Calculated properties

Formula & Theory & Remark & Result \\
\hline
silicon contacted by amorphous Ni0.50Si0.50 (sample 4) with B in place of Si at site 1 of plane 3 (4 neighboring Si atoms) & r²SCAN (VASP, relaxed, k points: 4) & - & E_seg relative to the bulk -0.13 eV; ΔSBH for electrons 0.367 eV; volume change on adding the dopant -10.8 Å3 \\
Mo Σ7(123) GB with O substituting for Mo at the compressed site (2× supercell) & r2SCAN & - & E_seg per defect -2.08 eV; grain boundary excess energy 1.12 J/m²; excess free volume 0.420 Å \\
Σ11(113) Co GB with C inserted interstitially at position 1 & LDA (VASP, mesh ang: 32) & - & E_seg per defect -0.0800 eV; grain boundary excess energy 0.41 J/m² \\
silicon contacted by amorphous Mo0.33Si0.67 (sample 2) with In in place of Si at site 1 of plane 4 (4 neighboring Si atoms) & HSE06 + spin-orbit coupling & - & E_seg relative to the bulk -0.56 eV; ΔSBH for electrons 0.498 eV \\
C-doped a-Ti0.50(Si,Ge)0.50 contact on Si0.5Ge0.5 (sample 17, dopant on Ge site 1 in the film, coordination 3 Ge + 1 Si) & HSE06 + spin-orbit coupling & - & E_seg relative to the bulk 0.28 eV; ΔSBH for electrons -0.140 eV \\
As for Si in plane 2 (site 3, with 1 Ti, 2 Ge and 2 Si as neighbours) at a contact of amorphous Ti0.62(Si,Ge)0.38 on Si0.5Ge0.5, sample 2 & r²SCAN (VASP, unrelaxed, k points: 2) & - & E_seg relative to the bulk -0.55 eV; ΔSBH for electrons -0.226 eV \\
Σ7(123) grain boundary in Mo with vacancies at both the loose and tight sites & r2SCAN & - & E_seg per defect -3.04 eV; grain boundary excess energy 2.017 J/m²; excess free volume 0.256 Å; RA 0.722 fΩ m² \\
Ga substituting for Si in atomic plane 5 of the interface between amorphous Ti0.33(Si,Ge)0.67 and Si0.5Ge0.5 (site 1, coordinated by 1 Ge and 3 Si, sample 4) & HSE06 (VASP, unrelaxed) & - & E_seg relative to the bulk -0.44 eV; ΔSBH for electrons 1.104 eV \\
Si diffusion via Si⁰-Si³⁺-O in SiO2/Si(110) interface model G (entry 7, d(Si-Si) = 2.42 Å, ∠Si-O-Si = 128°) at strain ε = -2.8% & r²SCAN (VASP, relaxed, force limit: 0.07, test path: True) & - & diffusion barrier 1.40 eV \\
+3%-strained Re(1 ML)/Pt(111) surface with adsorbed oxygen & BEEF-vdW (VASP) & - & O chemisorption energy at 1/4 ML -3.71 eV; incremental adsorption energy of O from 1/4 to 1/2 ML coverage -3.36 eV \\
oxygen adlayer formed by exposing Ti(0001) to 300 langmuirs of O2 at 600 K & kinetic Monte Carlo on the mean of r²SCAN and BEEF-vdW & a bulk oxide is more stable & O_ads coverage 1 ML \\
Cl-segregated Σ5(310) boundary in W (interstitial position 1) & LDA (SIESTA, on a learned potential's structure, basis: double-ζ polarised, mesh ang: 28, transmission mesh ang: 130) & - & RA 1.650 fΩ m² \\
Σ11(113) grain boundary in copper, modeled in a 3-fold cell with carbon in interstice 1 and host atoms replaced by carbon at the large-volume site and sulfur at the small-volume site & r²SCAN (VASP, on a learned potential's structure, cutoff ev: 450, mesh ang: 32) & - & E_seg per defect -0.73 eV \\
silicon contacted by amorphous Ti0.50Si0.50 (sample 14) with As in place of Si at site 4 of plane 3 (4 neighboring Si atoms) & r²SCAN (our DFT code, on VASP's structure, k points: 4) & - & E_seg relative to the bulk -0.84 eV; ΔSBH for electrons -0.140 eV \\
Σ5(310) Ir GB interstitially co-doped with B at position 1 and N at position 2 & LDA (CP2K, on a learned potential's structure) & - & RA 0.786 fΩ m² \\
Si-site Sb at the junction of amorphous Co0.50Si0.50 with Si (sample no. 2, layer 2, site no. 4, local environment: 1 Co, 4 Si) & r²SCAN (VASP, relaxed, k points: 4, spin orbit: False) & - & E_seg relative to the bulk -0.84 eV; ΔSBH for electrons -0.260 eV; volume change on adding the dopant 9.45 Å3 \\